First-principles data

* Al at the Σ9 (221)[1-10] symmetric tilt grain boundary in bcc Mo, substituting for Mo 2.7 Å from the boundary plane, one solute atom per 0.89 nm²: r²SCAN (remark: this method missed its lab check) energy of the segregated solute minus that of the solute on a substitutional site in bulk Mo -0.17 eV